Computed values

GGA-PBEsol predicts that a vanadium-for-niobium substitution in NbSiAs (P4/nmm) (1 of 8 replaced) has an energy of substitution of 0.65 eV.